r²SCAN+U gives WScO₄ in Cmmm, #65 a crystal density of 6.93 g/cm3 and an E_hull (compound itself excluded from the hull) of -14 meV atom⁻¹.
Measurements on ScAgSe2 (orthorhombic, AgErSe2 type, P212121) find a density of 5.33 g/cm³ (X-ray density). r2SCAN predicts that ScAgSe₂ in P3̄m1, #164 has a crystal density of 5.91 g/cm3, an E_hull (compound itself excluded from the hull) of -1 meV atom⁻¹ and a cohesive energy of the solid of 4.27 eV atom⁻¹.